- xifengite (Fe₅Si₃): r2SCAN largest atomic moment 2.45 μB, magnetisation 0.00 T, size of the spin polarisation at Fermi level 0.0 %, lead of parallel spins over the best other order -11 meV per magnetic atom [experimental value: ordered moment 1.55 μB (Mn5Si3 type, for Fe, other of two inequivalent Fe sites), saturation magnetisation 0.75 T]